DFT results

Crystal, Space group, Method, Cell volume per atom [A^3/atom]
Ag2I3, R-3c, PBE, 32.9